Computed values

TiTa$_{3}$B$_{8}$ [#191] was studied in r2SCAN, quasi-harmonic to first order, where its α$_{V}$/3 at 300 K (r2SCAN) equals 6.3 ppm/°C, its mean linear CTE (300–1000 K, r2SCAN) equals 8.01 ppm/°C, its r2SCAN Grüneisen parameter γ at 300 K equals 1.83 and its r2SCAN thermal pressure coefficient at 300 K equals 5.47 MPa/K.

Within r2SCAN, quasi-harmonic to first order, YCu$_{4}$Zn$_{8}$ [#139] is found to have an α$_{V}$/3 at 300 K (r2SCAN) of 17.8 ppm/°C, a mean linear CTE (300–1000 K, r2SCAN) of 18.5 ppm/°C, a r2SCAN Grüneisen parameter γ at 300 K of 2.04 and a r2SCAN thermal pressure coefficient at 300 K of 5.74 MPa/K.